First-principles data

| formula | symmetry | method | formation enthalpy [eV/atom] |
|---|---|---|---|
| RbPaS3 | Cmcm, No. 63 | r²SCAN | -1.8 |
| AuCrTe2 | R-3m, No. 166 | r²SCAN | -0.3 |